According to r2SCAN meta-GGA, K₃Rh₂ [P1̄, #2] has an energy of formation of 0.09 eV/atom.

At the r2SCAN+U level, GaO(OH)·H₂O [P1, #1] (non-spin-polarized) shows a computed band gap of 2.74 eV.

According to r2SCAN+U, Mn₂WO₅ [P1̄, #2] has a largest atomic moment of 4.13 μB, a magnetisation of 0.00 T and a lead of parallel spins over the best other order of -30 meV per magnetic atom.

At the HSE06 hybrid DFT level, In₆ReO₁₂ [R3̄, #148] shows a volume of 12.2 Å³/atom.

At the r2SCAN+rVV10 level, GaGeSb [P3̄m1, #164] shows a volume of 26.6 Å³/atom.

At the the RPA on the bulk modulus (on r2SCAN's orbitals) level, ScNiCuGa [F4̄3m, #216] shows a bulk modulus by the RPA of 129 GPa.

At the r2SCAN+rVV10 level, BeAl₂Ge₂As₄ [C2, #5] shows an energy of formation of -0.36 eV/atom.

According to r2SCAN meta-GGA, MnFeAl3Si [P42/mnm] (no spin) has a volume of 12.2 Å³/atom.

According to HSE06 hybrid DFT, Mg₃(BO₃)(CO₃)(OH) [C2, #5] has a computed band gap of 6.52 eV.

According to r2SCAN meta-GGA, Mn2AlGe [I4/mmm] has a net moment of 0.00 μB/atom.

According to r2SCAN+rVV10, the (11-23) surface of NaCd2InS4 [R32] (remark: perhaps lowered by a distortion) has a surface energy of 0.22 J/m2.

At the GGA-PBEsol level, LiTi₂Co₂Rh₄InSn₂ [I4/mmm, #139] shows a volume of 14.5 Å³/atom.

According to GGA-PBEsol, a Pt₂Al₃Si(221) slab [Pn3̄m, #224] has a surface energy of 1.50 J/m2.

According to r2SCAN meta-GGA, a B2 CoGa(221) slab has a surface energy of 1.84 J/m2.

At the r2SCAN meta-GGA level, Li2AuSiO4 [C2/c] shows a largest atomic moment of 0.44 μB, a magnetisation of 0.00 T and a lead of parallel spins over the best other order of -62 meV per magnetic atom.

At the r2SCAN+rVV10 level, Y₂C₃Sb [Cm, #8] shows a density of 5.11 g/cm³, an energy above competing phases of 95 meV/atom, a cohesive energy of 6.36 eV/atom and a states at Fermi level of 0.22 per eV per atom.